Compound, Space group, Case, Theory, Remark, Scandium-45 quadrupole coupling constant (QCC) [MHz]
wurtzite GaN, P63mc, "Sc on Ga's site next to Zn on Ga's site, charge 0, spin 1/2, about Cs symmetry, nucleus: Sc with 4 N at 2.06 Å, part of the defect, 5.05 Å from the atom with the most spin", r2SCAN on HSE06 geometries, not checked against measurements, -5.06
4H-SiC, P63mc, "Sc on Si's site next to interstitial C, 4H polytype, charge 0, spin 1/2, on the quasi-cubic site of Si, about Cs symmetry, nucleus: Sc with 6 C at 2.09 to 2.61 Å, part of the defect, 2.34 Å from the atom with the most spin", DD-PBE0 on HSE06 geometries, not checked against measurements, -31.1